Calculated properties

Task: estimate the DFT-PBEsol result for an isolated sheet of WMo₂S₃Se₃ (space group Cm) (1 layer thick) (remark: doubtful).
Answer: IP 5.43 eV

Q: What does DFT-PBEsol give for the (010) surface of TiGeO4 (space group Cmmm) (6.4 Å film)?
A: The IP is 7.89 eV.

Task: estimate the DFT-PBEsol result for an isolated sheet of BiSbSeTe₂ (remark: doubtful).
Answer: IP 5.03 eV

Task: estimate the revPBE+D3(BJ) result for an isolated sheet of ordered SbCl₁.₅I₁.₅ (space group P31m) (2 ML) (remark: doubtful).
Answer: IP 6.57 eV

Q: What does DFT (LDA) give for ordered Zr₀.₅Ti₀.₅O₂(010) surface (space group Pc) (slab thickness = 14.8 Å)?
A: The IP is 7.52 eV.

Q: What does DFT-PBE give for HfSnO₄(100) surface (space group Cmmm) (slab thickness = 10.3 Å)?
A: The IP is 7.27 eV.

Task: estimate the DFT-PBEsol result for ordered Hg₀.₂₅Zn₀.₇₅S(11-20) surface (space group P3m1) (slab thickness = 7.7 Å).
Answer: IP 5.96 eV

Task: estimate the WC result for Na₂SO₄-V(001) surface (slab thickness = 6.2 Å).
Answer: IP 6.86 eV